DFT results

formula, system, functional, remark, "q_In (IAO, ground state) [e]"
amorphous Al2O3 on amorphous In3GaZn2O8, In atom (bonded to 4 O at 2.04 to 2.32 Å and 1 Zn at 2.95 Å; 2.0 Å from the defect's centre; 7.0 Å into the amorphous In3GaZn2O8 from the interface) at an O vacancy (charge 0; 5.2 Å into the amorphous In3GaZn2O8 from the interface) in a stack, HSE06, one small model of the interface, 0.69